DFT results

Cl3 I1 W1 (Cmmm) was studied in HSEsol, where its calculated minimum direct band gap equals 0.60 eV, its calculated density equals 4.95 g/cm³ and its ΔE vs. competing phases equals 28 meV/atom.

Within HSE06, P2 S1 Sn1 (Pmn2$_{1}$) is found to have a calculated minimum direct band gap of 0.50 eV.

C$_{2}$H$_{4}$O$_{3}$Se (P$\bar{1}$) was studied in r2SCAN+rVV10, where its calculated minimum direct band gap equals 4.14 eV.

Within r²SCAN, Lu1 Na1 S2 (C2/m) is found to have a calculated minimum direct band gap of 2.83 eV.

Within r²SCAN, Mn2 S2 Se2 Sn1 (Cmmm) is found to have a calculated minimum direct band gap of 0.56 eV.

Within HSE06, As1 Be1 Li5 S2 (P3m1) is found to have a calculated minimum direct band gap of 3.58 eV.

Within HSE06, KRuO3 (R-3) is found to have a calculated minimum direct band gap of 2.20 eV.

Tl2AlF5 (Cmcm) was studied in PBE, where its calculated minimum direct band gap equals 4.13 eV.